Calculated properties

Q: What does transition-state theory on r2SCAN+rVV10 (no better than guessing on published processes) give for the initial uptake of (cyclopentadienyl)tris(dimethylamido)hafnium after the inhibitor butyl(dimethylamino)dimethylsilane (100 Pa; a full layer wherever it stays) on clean W(110) vs. amorphous SiO2 with 4.1 OH/nm² (precursor supplied at 10 Pa) (remark: this method missed its lab check on sticking probabilities; first steps on ideal surfaces, not a film's selectivity; one patch of a glass that a learned potential made; the slab has a lower form; this approach missed its lab check on selectivity; uptake on SiO2 is rough; uptake on W(110) is rough)?
A: The decadic logarithm of the uptake rate ratio r(W(110))/r(SiO2) at 150 °C is -6.0, the decadic logarithm of the uptake rate ratio r(W(110))/r(SiO2) at 250 °C is -5.4 and the decadic logarithm of the uptake rate ratio r(W(110))/r(SiO2) at 350 °C is -4.9.